Simulation summary

We ran LDA on a free-standing 2D crystal of Mn1 S4 Sn1 [P2/m] (number of layers: 1) (remark: doubtful: it includes the strain energy of another functional's geometry) and found that its formation enthalpy is -0.4 eV per atom.